First-principles data

- trigonal BaMg2P2 in P-3m1: r²SCAN+rVV10 field gradient Vzz (Ba) -5.59 ×10²¹ V/m², field gradient's asymmetry (Ba) 0.00, quadrupole coupling size (Ba) 31.9 MHz, highest NQR line (Ba) 16.0 MHz, field gradient Vzz (Mg) 0.099 ×10²¹ V/m², field gradient's asymmetry (Mg) 0.00
- hexagonal CaCo3Ga2 in P6/mmm: DFT (r2SCAN) field gradient Vzz (Co) -2.68 ×10²¹ V/m², field gradient's asymmetry (Co) 0.92, quadrupole coupling size (Co) 27.2 MHz, highest NQR line (Co) 5.29 MHz, field gradient Vzz (Ga) -11.6 ×10²¹ V/m², field gradient's asymmetry (Ga) 0.00
- orthorhombic La3Cu4Zn4 in Immm: DFT (r2SCAN) field gradient Vzz (Zn) -2.92 ×10²¹ V/m², field gradient's asymmetry (Zn) 0.59, quadrupole coupling size (Zn) 8.61 MHz, highest NQR line (Zn) 2.44 MHz
- tetragonal SrAg2Al2 in I4/mmm: DFT (r2SCAN) field gradient Vzz (Ag) 4.52 ×10²¹ V/m², field gradient's asymmetry (Ag) 0.00, field gradient Vzz (Al) -0.02 ×10²¹ V/m²
- trigonal HgGaPaCl6 in P-31c: r²SCAN+rVV10 field gradient Vzz (Ga) 0.46 ×10²¹ V/m², field gradient's asymmetry (Ga) 0.00, quadrupole coupling size (Ga) 1.89 MHz, highest NQR line (Ga) 0.944 MHz, field gradient Vzz (Pa) 2.83 ×10²¹ V/m², field gradient's asymmetry (Pa) 0.00
- orthorhombic BiCu2S3 in Fdd2: DFT (r2SCAN) field gradient Vzz (Bi) -14.5 ×10²¹ V/m², field gradient's asymmetry (Bi) 0.65, quadrupole coupling size (Bi) 148 MHz, highest NQR line (Bi) 23.8 MHz
- cubic Ba3RhBi in Pm-3m: r²SCAN+rVV10 field gradient Vzz (Ba) 6.55 ×10²¹ V/m², field gradient's asymmetry (Ba) 0.00, quadrupole coupling size (Ba) 37.4 MHz, highest NQR line (Ba) 18.7 MHz, field gradient Vzz (Rh) 0.00 ×10²¹ V/m², field gradient Vzz (Bi) 0.00 ×10²¹ V/m²
- Hf3Zr3NbN8 in R-3m: DFT (r2SCAN) field gradient Vzz (Hf) 2.49 ×10²¹ V/m², field gradient's asymmetry (Hf) 0.33, quadrupole coupling size (Hf) 203 MHz, highest NQR line (Hf) 43.0 MHz, field gradient Vzz (Zr) -1.00 ×10²¹ V/m², field gradient's asymmetry (Zr) 0.12
- Fe5Rh6Ge in P2/m: DFT (r2SCAN) field gradient Vzz (Ge) -2.15 ×10²¹ V/m², field gradient's asymmetry (Ge) 0.86, quadrupole coupling size (Ge) 10.2 MHz, highest NQR line (Ge) 1.59 MHz
- Cs2Ca2Be3F12 in P213: DFT (r2SCAN) field gradient Vzz (Be) -0.038 ×10²¹ V/m², field gradient's asymmetry (Be) 0.79, quadrupole coupling size (Be) 0.048 MHz, highest NQR line (Be) 0.027 MHz
- CaNi6As4 in P-6m2: DFT (r2SCAN) field gradient Vzz (Ca) -1.67 ×10²¹ V/m², field gradient's asymmetry (Ca) 0.00, quadrupole coupling size (Ca) 1.65 MHz, highest NQR line (Ca) 0.353 MHz
- hexagonal Y3PdGa3Ge2 in P-62m: DFT (r2SCAN) field gradient Vzz (Y) -1.95 ×10²¹ V/m², field gradient's asymmetry (Y) 0.09, field gradient Vzz (Pd) -1.32 ×10²¹ V/m², field gradient's asymmetry (Pd) 0.00, quadrupole coupling size (Pd) 21.0 MHz, highest NQR line (Pd) 6.30 MHz